First-principles data

Formula, Symmetry, Method, Compression modulus [GPa]
HgGaAlSe3Te, P1, DFT (r2SCAN), 36
hexagonal CsPbSb, No. 186, optPBE-vdW, 18
La4AuAg2In, R-3m, PET-MAD-S 1.6 (machine-learned potential), 56
rhombohedral Sc2CrCo3, No. 166, SevenNet-l3i5 (machine-learned potential), 137
trigonal La9Co2Sn3, No. 164, PET-OMat-S (machine-learned potential), 39
C2H5F6N2Bi, P21/c, PET-MAD-S 1.6+D3(BJ) (machine-learned potential), 15
Fe4CoPd3B4, Amm2, PET-OMat-S (machine-learned potential), 201
tetragonal SrNiGa3, No. 107, PET-OMat-S (machine-learned potential), 61
trigonal BaMoBiO6, No. 149, PET-OMat-S (machine-learned potential), 71
Ca5In, C2/m, DFT-PBEsol, 21
trigonal Co4Pt3Ni3, No. 156, EAM (force field), 187
tetragonal Cu2InMnSe4, No. 121, MACE-MPA-0 (machine-learned potential), 54